InAlPAs (No. 25) (-1.5% uniaxial strain along [001]) was studied in HSE06 (remark: without LO-TO splitting), where its maximum zone-center phonon frequency (no LO-TO splitting) equals 415 1/cm.
Within r2SCAN+D3(BJ), LiNCO (Cmcm) (remark: doubtful) is found to have an average distance from the Li site to its 2 nearest neighbors of 2.223 Å.